1. Co$_5$NiAgCu [P2], neutral vacant Ag site, 32-atom cell, from the pure elements: PBEsol formation enthalpy 0.8 eV
2. MgCdZnS$_3$ [P6$_3$mc]: PBEsol θ$_D$^el 284.4 K
3. IrRhZnIn [P$\bar{4}$3m]: PBEsol mean atomic volume 15 Å3/atom
4. NiCu [P6$_3$/mmc], neutral antisite Cu on the Ni sublattice, 36-atom cell: r2SCAN (remark: doubtful) density of electronic states g(E) within roughly 0.4 eV on either side of the Fermi level 0.934 states/eV per atom, total spin moment per cell 4.943 μ_B
5. SnSiGe$_2$ [P$\bar{4}$m2], Al replacing Si (site 1 of 2), 1 in 8: r²SCAN+SOC (remark: doubtful: it includes the strain energy of another functional's geometry) substitution energy 0.1 eV
6. Ti3Co2Ga3 [P-62m], (10-10) surface, 11.4 Å film: LDA workfunction 4.2 eV
7. NiAgAl$_2$ [P4/mmm]: PBEsol density of electronic states g(E) within roughly 0.4 eV on either side of the Fermi level 0.272 states/eV per atom
8. TaFe$_4$Al$_3$ [P4/mmm]: r2SCAN cell parameter a 3.018 Å, unit-cell parameter c 11.12 Å, theoretical density 7.954 g cm⁻³, average nearest-neighbor distance ⟨d$_{NN}$⟩ 2.534 Å, minimum atomic pair distance r$_{min}$ 2.494 Å